| Crystal | Space group | System | Method | Remark | Result |
|---|---|---|---|---|---|
| cubic LiPdIn2 | Fm-3m, no. 225 | - | RPBE | - | lattice constant a 6.7217 Å |
| wurtzite AlN with Ga on 8.33% of the cation sites and Lu on 8.33% of the cation sites | - | stress-free, one quasi-random Al40Ga4Lu4N48 cell | DFT-LDA | not checked against measurements | lattice constant a 3.141 Å; lattice constant c 5.006 Å |
| beryllium-doped zinc blende ZnO, 16.7 at.% on the cation sublattice | - | stress-free, one quasi-random Zn40Be8O48 cell | DFT-LDA | not checked against measurements | lattice constant a 4.362 Å |
| Sc/Mo co-substituted anatase TiO2 with 2 Sc and 1 Mo on the Ti sublattice per 8 f.u. | - | lowest arrangement found, stress-free, space group Cm, the ideal anatase cell's axes a ≤ b | r2SCAN+rVV10 | not checked against measurements | lattice constant a 3.814 Å; lattice constant b 3.821 Å; lattice constant c 9.813 Å; volume per formula unit 35.75 Å³; largest deviation of a cell angle from 90° 0.1 degrees |
| wurtzite Zn0.67Mg0.33O with Hf on 4.17% of the cation sites and compensating vacancies on 4.17% of the cation sites | - | stress-free, one quasi-random Zn28Mg16Hf2O48 cell | r2SCAN+rVV10 | not checked against measurements | lattice constant a 3.293 Å; lattice constant c 4.978 Å |
| Ca-substituted wurtzite Zn0.67Mg0.33O (4.17% cation-site substitution) | - | stress-free, one quasi-random Zn30Mg16Ca2O48 cell | HSE06 hybrid DFT | not checked against measurements | lattice constant a 3.278 Å; lattice constant c 5.190 Å |
| (Ca, O)-codoped AlN in the layered hexagonal structure (buckling fixed at zero, 8.33% cation and 8.33% anion substitution, respectively) | - | stress-free, one quasi-random Al44Ca4N44O4 cell | DFT-LDA | not checked against measurements | lattice constant a 3.316 Å; lattice constant c 4.194 Å |
| polar o-Hf0.5Zr0.5O2 with 12.5% of the cations replaced by Er and 3.12% of the O sites left vacant as compensation | - | stress-free, one quasi-random Hf14Zr14Er4O62 cell | DFT (PBEsol) | not checked against measurements | lattice constant a 5.244 Å; lattice constant b 5.070 Å; lattice constant c 5.114 Å |
| zinc blende AlN with Sc on 58.3% of the cation sites | - | stress-free, one quasi-random Sc28Al20N48 cell | DFT (PBEsol) | - | lattice constant a 4.649 Å |
| B3-type AlN with cation-site occupancies of 16.7% Zn and 16.7% Zr | - | stress-free, one quasi-random Al32Zn8Zr8N48 cell | r2SCAN meta-GGA | not checked against measurements | lattice constant a 4.508 Å |
| In-doped layered hexagonal Al0.67Sc0.33N (4.17% of cation sites, layers held flat) | - | stress-free, one quasi-random Al30Sc16In2N48 cell | r2SCAN+rVV10 | not checked against measurements | lattice constant a 3.446 Å; lattice constant c 4.317 Å |
| polar o-Hf0.5Zr0.5O2 with 3.12% of the cations replaced by Ba and 1.56% of the O sites left vacant as compensation | - | (111) film at -3% biaxial strain, one quasi-random Zr16Hf15BaO63 cell | r2SCAN+rVV10 | not checked against measurements | lattice constant a 5.202 Å; lattice constant b 4.991 Å; lattice constant c 5.034 Å |